First-principles data

compound & space group & case & functional & remark & result \\
\hline
Rh$_{2}$Pt & P-3m1 & Ag$_{\mathrm{Pt}}$, 1 in every 9 substituted & HSE06 & - & density of states within about 0.4 eV of the Fermi level 0.998 states/eV per atom \\
Sr$_{3}$LaIn$_{4}$ & P4/mmm & - & PBEsol & - & volume 31.4 Å³/atom \\
MgV$_{2}$O$_{2}$F$_{8}$ & C2/m & freestanding sheet, 1L nanosheet & LDA & doubtful: it includes the strain energy of another functional's geometry & formation energy -3.13 eV/atom \\
Y$_{3}$Ag$_{2}$Al$_{7}$ & C2/m & Zn$_{\mathrm{Al}}$ (6-fold site), 1 in every 21 substituted & r2SCAN+rVV10 & doubtful: it includes the strain energy of another functional's geometry & substitution energy 0.25 eV \\
CrAsTe & P213 & (001) surface, 9.4 Å film & HSE06 & - & largest spin moment on one atom 3.271 μB \\
CsLiAg$_{2}$Br$_{4}$ & I222 & - & PBEsol & - & mean electron effective mass 0.49 m_e \\
CsNaTe & P4/nmm & (100) facet, slab thickness = 5.2 Å & HSE06 & - & mean distance to the nearest neighbour 3.215 Å; distance between the film's outermost nuclei 3.520 Å; shortest distance between two atoms 3.017 Å \\
Sc$_{2}$RhGa$_{3}$ & P6$_{3}$/mmc & - & SG4 & doubtful: the average over energy may be far from the value at the Fermi level itself, and can even change the other way & density of states within about 0.4 eV of the Fermi level 0.653 states/eV per atom \\
FeIrCo$_{4}$ & Pmmm & - & SevenNet-l3i5 (machine-learned potential) & not the ground state; without LO-TO splitting & highest zone-center phonon frequency 274 cm-1 \\
Ag$_{8}$Zn$_{2}$Ga & C2/m & - & r2SCAN & - & formation energy -0.01 eV/atom \\
Au$_{3}$Ag$_{4}$ & Immm & (010) facet, slab thickness = 8.2 Å & EAM (force field) & - & surface energy 1.00 J/m2 \\
Sr2Zn6Ga3 & P-62m & - & r2SCAN & - & formation energy -0.30 eV/atom \\
TaRuCoAl & F-43m & Ni$_{\mathrm{Co}}$, 1 in every 8 substituted & PET-OMat-S (machine-learned potential) & - & substitution energy 0.26 eV \\
InGaAl4Sb6 & Pm & Tl substituting for In, 1 in 4 & MACE-MPA-0+D3(BJ) (machine-learned potential) & - & substitution energy 0.53 eV \\
CuAlSTe & I2$_{1}$2$_{1}$2$_{1}$ & Sn$_{\mathrm{Al}}$, 1 in every 8 substituted & r2SCAN & - & substitution energy 2.17 eV \\
Co3Pt4Cu & P4/mmm & (110) surface, 7.6 Å film & r2SCAN & - & surface energy 2.12 J/m2 \\
SrCaAg2As2 & P-3m1 & neutral As-on-Ag antisite, 24-atom cell & HSE06 & - & calculated widest gap near the Fermi level 0.425 eV; calculated gap between filled and empty levels 0.425 eV \\
Co$_{3}$Pt$_{2}$Cu$_{7}$ & P2/m & - & HSE06 & doubtful: it includes the strain energy of another functional's geometry & energy of mixing from Co5Cu7 and Pt5Cu7 in the Cmmm structure -76.14 meV/atom \\
MgAg$_{2}$GeS$_{4}$ & I-4 & - & vdW-DF3-opt2 & doubtful: it includes the strain energy of another functional's geometry & formation energy -0.62 eV/atom \\
Pt2B & P63/mmc & Pb substituting for Pt, 1 in 16 & HSE12s+SOC & - & density of states within about 0.4 eV of the Fermi level 0.299 states/eV per atom \\
Zr3MoAl2N2 & P3m1 & (11-20) surface, 4.8 Å film & HSE06 & - & density of states within about 0.2 eV of the Fermi level 0.361 states/eV per atom \\
NbWMo & I4mm & (100) surface, 11.1 Å film & PBEsol & - & work function 4.18 eV \\
Pb$_{6}$Se$_{5}$Te & C2/m & (010) facet, slab thickness = 6.5 Å & r2SCAN & - & work function 4.35 eV \\
Cs2PtCl4 & P4/mmm & neutral Cs vacancy, 28-atom cell & r2SCAN & - & mean outward shift of the defect site's first shell of neighbours 0.071 Å; largest shift of a host atom 0.156 Å \\